Q: What does RPBE give for antifluorite dimagnesium stannide (remark: doubtful: it includes the strain energy of another functional's geometry)?
A: The E_f is -0.15 eV per atom.
Measurements on Mg2Sn (Fm-3m) find a formation enthalpy of -76.57 kJ/mol, or -0.2645 eV/atom.

Task: estimate the MEAM (force field) result for a (110) slab of orthorhombic Co1 Mn1 Ni2 [Pmmm, no. 47] (5.9 Å slab) (remark: not the ground state).
Answer: surface energy per unit area 1.59 J/m^2

Task: estimate the rev-vdW-DF2 result for a 2D form of rhombohedral chromium trichloride [R-3, no. 148] (1-layer) (remark: doubtful).
Answer: electron effective mass 3.22 m_0

Q: What does HSE06@PBE give for rhombohedral C2 Hf1 Si1 [R3m, no. 160]?
A: The computed minimum direct energy gap is 2.117 eV.

Task: estimate the PBEsol+D3(BJ) result for Cu2As [P4/nmm].
Answer: near-Fermi-level density of states (DOS, window half-width ≈ 0.2 eV) 0.357 states/eV per atom

Task: estimate the PBEsol result for an O dopant on a P site (OP) in trigonal Ba1 Cd2 P2 [P-3m1, no. 164] (substituted fraction x = 1/12).
Answer: lattice parameter a 4.332 Å, lattice constant c 7.535 Å, average distance from the dopant site to its 4 nearest neighbors 2.680 Å and volumetric strain based on volume per atom -1.304 %

Task: estimate the PBEsol result for the (11-20) surface of Ti2N [R-3m] (7.5 Å film).
Answer: surface energy per unit area 2.96 J/m^2

Q: What does SevenNet-0 (machine-learned potential) give for a neutral Sb-on-Ga antisite (SbGa) in CuAu-ordered InGaSb2 (32-atom supercell, referenced to the pure elements)?
A: The formation energy is 0.71 eV.

Q: What does PBE give for Sn substituting for Al in MgScAlO4 [R3m] (under +0.5% of biaxial strain in the (0001) plane (on the ordered crystal's own axes), 1 in 4)?
A: The lattice parameter a is 3.285 Å, the lattice constant c is 25.73 Å, the average distance from the dopant site to its 5 nearest neighbors is 2.102 Å and the volumetric strain based on volume per atom is 3.078 %.

Q: What does LDA give for a sheet of VTaTe4 [P2/m] (1 layer)?
A: The magnetization M is 0.18 Bohr magnetons per atom.

Q: What does vdW-DF-C09 give for the (010) surface of ReCoP [Pnma] (3.8 Å film)?
A: The near-Fermi-level density of states (DOS, window half-width ≈ 0.2 eV) is 1.012 states/eV per atom.

Task: estimate the LDA result for a 2D form of rhombohedral Mo1 Se1 Te1 [R3m, no. 160] (N = 3 layers).
Answer: cleaving energy 0.31 J/m^2